Within DFT (r2SCAN), tetragonal BaTiO3 in P4mm, no. 99 (tetragonal perovskite structure, in tension along [110], other stresses relaxed) (remark: in r2SCAN the structure is unstable, or nearly so, even before it's strained) is found to have a length of the most stretched Ba–O bond at 42.5% tensile strain of 4.002 Å, a length of the most stretched Ba–O bond at 45% tensile strain of 4.072 Å, a length of the most stretched Ba–O bond at 47.5% tensile strain of 4.142 Å, a length of the most stretched Ba–O bond at 50% tensile strain of 4.212 Å and a length of the most stretched Ba–O bond at 52.5% tensile strain of 4.283 Å.